dissociation of adsorbed SiH$_{2}$I$_{2}$ into adsorbed SiH$_{2}$I and I on the Co-covered, Si-terminated CoSi$_{2}$(111) surface (5.4 Co nm⁻²), 1.12 nm² cell; rev-vdW-DF2 (remark: this method missed its lab check on clean surfaces' barriers; an adsorbed state may be short-lived; it may split as it lands; the saddle has no imaginary mode on a rigid slab; the barrier may be too low, as DFT didn't follow the whole path; an earlier saddle may be higher); energy barrier for the surface reaction from the adsorbed initial state: 0.15 eV
β-Ga2O3 in C2/m, Ca on Ga's site next to a vacancy of Ga, charge -1, spin 1/2, on the Ga site with 4 O at a mean 1.84 Å and the Ga site with 6 O at a mean 2.00 Å, about C1 symmetry, nucleus: O with 1 O at 1.30 Å, 1 Ga at 2.18 Å and 1 Ca at 2.37 Å, with the most spin; hybrid DFT (HSE06); smallest-magnitude principal value of the ¹⁷O hyperfine tensor: 36.8 MHz; principal component of A(¹⁷O) with the second-largest magnitude: 40.3 MHz; largest-magnitude principal value of the ¹⁷O hyperfine tensor: -219 MHz; core-polarization contribution to the ¹⁷O isotropic hyperfine coupling constant: 70.6 MHz
non-crystalline In–Ga–Zn oxide with [In]:[Ga]:[Zn] = 5:1:6, In atom (neighbours O at 2.11, 2.16, 2.18, 2.18 and 2.37 Å; H at 1.83 Å; nearest metal Zn at 3.09 Å; 1.83 Å from the defect) at interstitial H (charge -1; as H on metal; nearest metals In at 1.8 Å, Ga at 2.2 Å, Zn at 2.6 Å, Zn at 2.7 Å and Ga at 2.9 Å); HSE06 ΔSCF on r2SCAN geometries (remark: not checked against measurements; a learned potential made the glass; usually not the lowest form at this charge; without the cell's charged background, about 0.2 eV higher per unit of positive charge); In 3d binding energy relative to the average for indium in the defect-free film: -0.17 eV
ordered Hf$_{0.5}$Zr$_{0.5}$O$_{2}$ in Pc, Si-Ta pair (Si$_{\mathrm{Hf}}$–Ta$_{\mathrm{Hf}}$), polar orthorhombic phase, Hf and Zr in alternate (001) planes, charge 0, spin 1/2, about C1 symmetry, nucleus: Ta with 7 O at 1.95 to 2.39 Å, part of the defect and with the most spin; r2SCAN on HSE06 geometries (remark: transition-metal guests' couplings missed their lab check; this charge is never the stable one; the orbital term is left out, and may be large; the isotropic part lacks core polarization; in a test radical the isotropic part was over 25% off the all-electron value); dipolar hyperfine coupling constant of ¹⁸¹Ta (T in A∥ = a$_{iso}$ + 2T): -59.0 MHz
transition state of the gas-phase silylation SiH(N(CH3)2)3 + Si2H6 → CH3N(CH3)SiH(SiH3)N(CH3)CH3 + SiH3N(CH3)2, singlet path; ωB97X-D3(BJ); breaking Si–N bond length: 1.89 angstrom; MBO of the breaking Si–N bond: 0.71; silicon–silicon separation in the breaking bond: 2.63 angstrom; Mayer bond index of the cleaving Si–Si bond: 0.57; length of the forming Si–Si bond: 3.05 angstrom; Mayer bond order of the forming Si-Si bond: 0.27
Si(CH3)2(N(C(CH3)(NCH(CH3)2))(CH(CH3)2)) adsorbed on Co(0001); rev-vdW-DF2; minimum bond length from adsorbed-species nitrogen to surface cobalt: 2.03 angstrom; minimum bond length from adsorbed-species silicon to surface cobalt: 2.29 angstrom; d$_{max}$(C-C) within the adsorbate: 1.53 angstrom; length of the longest C-N bond within the adsorbed species: 1.53 angstrom; intramolecular N–Si bond length of the adsorbed species: 1.89 angstrom; length of the longest Si-C bond within the adsorbed species: 1.91 angstrom
SiO$_{2}$ (amorphous, 4.1 surface OH per nm²), C atom (bonded to 3 H and C; one of 4 alike) of intact adsorbed Hf(OEt)4, coverage 0.34 per nm²; r2SCAN ΔSCF on r2SCAN+rVV10 geometries (remark: its lab check passed, but had no case like this; one small patch, and a learned potential made the glass; the surface is metastable, as it has a lower form; at best metastable, as a reacted form is lower); C 1s binding energy (referenced to the vacuum level of the adsorbate-free surface, calibrated to one measured line): 290.01 eV
isolated Pd adatom on Zr(0001); RPBE (remark: the same calculation in r2SCAN+rVV10 missed its lab check on barriers; the program warned about an electronic state; the slab's magnetism may be an artefact); adatom migration barrier for hopping in the most favourable direction: 0.222 eV
dissociation of adsorbed N$_{2}$H$_{4}$ into adsorbed NH$_{2}$NH and H on C$_{2}$H$_{5}$-precovered Ru(10-15) (5.9 C$_{2}$H$_{5}$ per nm²), 1.35 nm² cell; harmonic transition-state theory on RPBE//rev-vdW-DF2 (remark: the layer has a lower arrangement that the search missed; the barrier may be too high, as the path starts above the reactants' lowest state; the search may have missed a lower arrangement of the layer; the reactant is unbound in this method, so this means little); lg(k$_{fwd}$/s⁻¹) at 200 °C: 1.4; lg(k$_{fwd}$/s⁻¹) at 300 °C: 3.3; lg(k$_{fwd}$/s⁻¹) at 400 °C: 4.6
Rh(cod)(Cp)* → Rh(cyclo[CH$_{2}$CH$_{2}$CHCHCH$_{2}$CHCHCH])(Cp)* + H* on Rh(100), cod: 1,5-cyclooctadiene; rev-vdW-DF2; breaking C-H bond distance at the TS: 1.51 angstrom; ν$_{imag}$ of the transition state (magnitude, slab frozen): 771 1/cm; Bader charge on the adsorbate in the transition state (net): 0.16 e; ZPE correction to the forward barrier: -0.13 eV
HfO2/SiO2 on Si(110), Hf atom (bonded to 5 O at 1.98 to 2.15 Å; 2.0 Å from the defect's centre; 0.2 Å into the amorphous SiO2 from the SiO2/HfO2 interface nearest the channel's upper face) at an O vacancy (charge 0; 1.5 Å into the amorphous HfO2 from the SiO2/HfO2 interface nearest the channel's upper face) in a stack; hybrid DFT (HSE06) (remark: one small model of the interface); ground-state intrinsic atomic orbital charge q$_{IAO}$ of Hf: 1.48 e
dissociation of adsorbed SiCl$_{2}$ into adsorbed SiCl and Cl on the N-covered, Si-terminated Mo$_{3}$Si(110) surface (14.8 N nm⁻²), 1.35 nm² cell; optB88-vdW//rev-vdW-DF2 (remark: the same calculation in rev-vdW-DF2 missed its lab check on clean surfaces' barriers; the layer has a lower arrangement that the search missed; the surface itself rearranges; may include a further rebuilding of the surface); transition-state destabilisation relative to the clean surface, both energies referenced to the gas (positive = less stable): -0.32 eV
dissociation of adsorbed HCOOH into adsorbed HCOO and H on Mo(321) with 1.2 preadsorbed ethylbenzene molecules per nm², 1.67 nm² cell, PhEt: ethylbenzene; harmonic transition-state theory on rev-vdW-DF2 (remark: this method missed its lab check on clean surfaces' barriers; any barrier to entering the layer is left out); log10 of the probability of reaction per impinging gas molecule at 300 °C, provided the layer does not block it: 0.0
an O vacancy with added Cl near the interface of amorphous HfO2 on amorphous SiO2, 5.5 Å into the amorphous HfO2 from interface 1; DFT (r2SCAN) (remark: one site in one model; the glass itself may hold the carrier; the same calculation in HSE06 missed its lab check); thermodynamic charge-state transition energy (+1/0) measured from the valence band top of amorphous HfO$_{2}$: 4.09 eV
reactant complex of the gas-phase ligand exchange TiCpCl3 + AlCl3 → TiCl4 + AlCpCl2, singlet; PBE0-D3(BJ)//ωB97X-D3(BJ) (remark: not checked against measurements); enthalpy minus the summed enthalpies of the isolated reactants, all at 298 K: -77.0 kJ mol⁻¹
InGaZnO$_{4}$ in the amorphous phase, Zn atom (bonded to 5 O; 3.89 Å from the defect) at interstitial H (charge +1; as a hydroxyl; nearest metals Ga at 2.6 Å, In at 2.7 Å, In at 2.7 Å, Ga at 3.0 Å and Zn at 3.4 Å); HSE06 on r2SCAN geometries (remark: such values missed their lab check; a learned potential made the glass; includes a lasting rearrangement of the glass); ⁶⁷Zn quadrupole coupling constant (C_Q): 20.8 MHz
the reactant complex of the gas-phase protolysis Cu(P(CH3)3)(acac) + CH3OH → Cu(P(CH3)3)(CH3O) + Hacac, singlet; Hacac: acetylacetone (enol), acac: acetylacetonate; ωB97M-V//ωB97X-D3(BJ) (remark: not checked against measurements); enthalpy minus the summed enthalpies of the isolated reactants, all at 298 K: -45.0 kJ mol⁻¹
cubic diindium trioxide, Mg-N pair (Mg$_{\mathrm{In}}$–N$_{\mathrm{O}}$), charge +2, spin 1, on the In site with 6 O at a mean 2.19 Å, about C1 symmetry, nucleus: In with 5 O at 2.07 to 2.19 Å, 3.07 Å from the atom with the most spin; r2SCAN on HSE06 geometries; ¹¹⁵In nuclear quadrupole coupling constant: -112 MHz; Voronoi spin population of the atom: 0.001 electrons
NiCl$_{2}$(ads) → NiCl(ads) + Cl(ads) on NiSi(010) (Ni/Si termination, b < a < c); r2SCAN+rVV10//rev-vdW-DF2 (remark: this method puts whole depositions too far uphill); Δ$_{r}$E for separately adsorbed species: -0.62 eV
hydroxyl-terminated monoclinic HfO$_{2}$ (-111) (terminal OH: 2.3 nm⁻², bridging OH: 2.3 nm⁻², H$_{2}$O: 2.3 nm⁻²), surface Hf atom (bonded to 6 O, and to N of the adsorbate; 1.8 Å below the adsorbate-free surface's top heavy atom) beside the adsorbed product of the step O-H* + Ta(NMe2)5 → O-Ta(NMe2)4* + HNMe2, coverage 0.76 per nm²; PBEsol ΔSCF on r2SCAN+rVV10 geometries (remark: its lab check passed, but had no case like this; the product may have lower forms; less sure for a transition metal in a compound); hafnium 4f7/2 core-electron binding energy shift (ΔCEBE) from the same level in the substrate: 0.15 eV
non-crystalline In–Ga–Zn oxide with [In]:[Ga]:[Zn] = 1:2:1, O atom (neighbours Ga at 1.91 Å (which has 4 O), Ga at 1.92 Å (4 O), In at 2.28 Å (5 O), In at 2.38 Å (6 O)), defect-free, quenched sample 5, 1 eV broadening, energy scale calibrated to ZnO's measured peak; r2SCAN with half a core hole (remark: not checked against measurements; a learned potential made the glass); O K-edge absorption cross section at the 1st of 4 peaks: 0.97 Mb; O K-edge absorption cross section at the 2nd of 4 peaks: 1.06 Mb; photoabsorption cross-section σ at the 3rd of 4 O K-edge peaks: 1.04 Mb; oxygen K-edge X-ray absorption cross section at peak 4 of 4: 0.44 Mb
amorphous In-Ga-Zn oxide (In:Ga:Zn = 2:3:1), O atom (bonded to 2 In and 1 Ga; 2.74 Å from the defect) at interstitial H (charge +1; as a hydroxyl; nearest metals Ga at 2.5 Å, In at 2.7 Å, In at 2.9 Å, Zn at 3.1 Å and Ga at 3.1 Å); LAK on r2SCAN geometries (remark: such values missed their lab check; a learned potential made the glass); C_Q (e²qQ/h) of ¹⁷O: -3.22 MHz
silicon (100) surface in the 2×1 reconstruction with one fluorine atom bonded to each dimer atom, C atom (bonded to 3 H and N; C-N 1.45 Å; one of 6 alike) of intact adsorbed Sn(NMe2)4, coverage 0.85 per nm²; r2SCAN ΔSCF on r2SCAN+rVV10 geometries (remark: its lab check passed, but had no case like this; at best metastable, as a reacted form is lower); C 1s binding energy (referenced to the vacuum level of the adsorbate-free surface, calibrated to one measured line): 291.89 eV
gaseous RuBr(CO)2, name: bromodicarbonylruthenium; binary-encounter-Bethe (BEB) theory on G0W0 levels//ωB97X-D3(BJ) (remark: not checked against measurements); peak value of the total electron ionisation cross-section Q$_{ion}$: 15.8 Å²; electron kinetic energy at the ionisation cross-section peak (E$_{peak}$): 78 eV
clean GaSb(110), etch step *GaCl + HCl(g) → *GaCl-Cl + H (on 1 Sb) (HCl splitting its H-Cl bond; once the site has reacted with 1 HCl), 1.58 nm² cell; r2SCAN+rVV10 (remark: its k-points omit Γ, so the gap may be too wide; the saddle covers only a later part of the step); calculated transition-state bandgap of the thin slab with surface states: 1.31 eV
unsupported (110) nanosheet of 10 cation layers taken from cubic rock-salt GaN (Fm-3m), 2×2 cell, with 3 H2O taken up on each face per 50 Å² cell; PBEsol on r2SCAN+rVV10 geometries (remark: not checked against measurements; the film's outer layers changed phase; sensitive to the arrangement of H); unsigned vacuum potential jump ΔV$_{vac}$ between opposite faces: 0.01 eV
NiCl$_{2}$ adsorbed on the CH$_{3}$-precovered Si-terminated NiSi$_{2}$(111) surface (5.2 CH$_{3}$/nm²), 1.15 nm² cell; RPBE//rev-vdW-DF2 (remark: the same calculation in rev-vdW-DF2 missed its lab check on clean surfaces; an adsorbed state may be short-lived; it may split as it lands); E$_{ads}$ (negative if bound): -1.64 eV; weakening of adsorption relative to the clean surface (positive if weaker): 0.51 eV
non-crystalline In–Ga–Zn oxide with [In]:[Ga]:[Zn] = 1:1:2, O atom (bonded to 1 In, 1 Ga and 2 Zn; 3.40 Å from the defect) at interstitial H (charge -1; as a hydroxyl; nearest metals Zn at 2.5 Å, Zn at 2.6 Å, Ga at 2.7 Å, In at 2.9 Å and Zn at 3.0 Å); LAK on r2SCAN geometries (remark: such values missed their lab check; a learned potential made the glass; metals trap two of the electrons, and in HSE06 such forms are almost never as stable as charge +1; includes a lasting rearrangement of the glass); C_Q (e²qQ/h) of ¹⁷O: 1.79 MHz
SiO$_{2}$/Si(001) interface with a Si dangling bond backed by two Si and one O (model 3), 0.7 Å into the Si from interface 2, total charge 0, reaction: Si-H + HF → Si-F + H2; hybrid DFT (HSE06) (remark: one path at one site in one model; an end point may not be fully relaxed; the products have a lower arrangement; not checked against measurements); energy of the final configuration relative to an isolated uncharged passivated centre and one HF molecule in vacuum: 0.08 eV
clean InN(0001)-2×2 with In adatoms, reaction N2H4(g) → N2H3* + H* (dissociative adsorption; N2H3 goes to the In rest atom and H to the In adatom) at an adatom and the nearest rest atom (bare In and bare In), 1.30 nm² cell; transition-state theory on RPBE//r2SCAN+rVV10 (remark: r2SCAN+rVV10 missed its lab check on barriers; a structure isn't fully relaxed; its electronic state is in doubt; the surface has already gained unpaired spins); log₁₀ of the first-order rate constant for reaction from the adsorbed state, in s⁻¹, at 400 °C: 4.3; log₁₀ of the first-order rate constant for reaction from the adsorbed state, in s⁻¹, at 550 °C: 6.0; log₁₀ of the first-order rate constant for reaction from the adsorbed state, in s⁻¹, at 700 °C: 7.1
CH$_{3}$ on IrSi(011) (axes b < a < c), Si termination, precovered with 12.7 Si per nm², 1.57 nm² cell; rev-vdW-DF2; minimum bond length from adsorbed-species carbon to surface silicon: 1.89 angstrom; intramolecular C–H bond length of the adsorbed species: 1.10 angstrom
SiClF$_{2}$* dissociation to SiF$_{2}$* + Cl* on the Ti$_{5}$Si$_{3}$(0001) surface exposing both Si and Ti; rev-vdW-DF2 (remark: the program warned about an electronic state); breaking Si-Cl bond distance at the TS: 2.78 angstrom; ν$_{imag}$ of the transition state (magnitude, slab frozen): 50 1/cm; Bader charge on the adsorbate in the transition state (net): -0.96 e; ZPE correction to the forward barrier: -0.02 eV